Calculated properties

## O3 on Ge(100)-(2×1) bearing a SH–H pair on every dimer in the same-side (non-alternating) arrangement along the row, coverage 0.78 per nm², reacted: split into O2 (on Ge) and O (on Ge), 1 O-O bond opened
RPBE-D3//r2SCAN+rVV10 results
remark: not checked against measurements; other products may be lower
adsorption energy with surface reaction, referenced to the gas-phase molecule (exothermic negative): -4.81 eV

## Si2Cl6 on fluorinated rutile TiO2(110) (5.2 terminal F and 5.2 bridging F per nm²), coverage 0.87 per nm², reacted: split into 2 × SiFCl3 (with F from the surface, unbound), 1 Si-Si bond opened
rev-vdW-DF2//r2SCAN+rVV10 results
remark: not checked against measurements; electrons probably enter the slab's conduction band, so it's sensitive to the cell and method; depends on the slab's thickness; the surface is metastable, as it has a lower form; other products may be lower
adsorption energy with surface reaction, referenced to the gas-phase molecule (exothermic negative): -2.52 eV